Formula	Symmetry	System	Functional	Remark	top zone-centre optical mode [cm^-1]
SrFe$_2$Sb$_2$	#164	-	PET-OMat-S (machine-learned potential)	without LO-TO splitting	247
InAl3P2As2	Pmm2	-	DFT-r2SCAN	without LO-TO splitting	433
rhombohedral LaAlO$_3$	#167	sheared by +1.5% between the [1$\bar{1}$00] and [11$\bar{2}$0] axes	DFT-r2SCAN	without LO-TO splitting	766
CsCl-type RhIn	-	-3% (001) biaxial strain, out-of-plane dimension fixed	DFT-HSE06	without LO-TO splitting	208